First-principles data

[r2SCAN+rVV10 on rescaled PBEsol geometries] Pt in Fm-3m, (221) surface, unreconstructed, vicinal to (111) (remark: not checked against measurements): γ_surf = 2.2 J m⁻² [experiment: Pt (Fm-3m): mean surface energy 2.28 J/m² (polycrystal)]
[r2SCAN on HSE06 geometries] ordered Hf0.5Zr0.5O2 in Pc, Ta-for-Hf substitution (Ta_Hf), polar orthorhombic phase, Hf and Zr in alternate (001) planes, charge -2, spin 1/2, about C1 symmetry, nucleus: O with 2 Hf at 2.13 to 2.26 Å and 2 Zr at 2.15 to 2.25 Å, 3.7 Å from the atom with the most spin (remark: this charge is never the stable one): CQ(¹⁷O) = -1.48 MHz, local spin population from Voronoi analysis = 0.023 electrons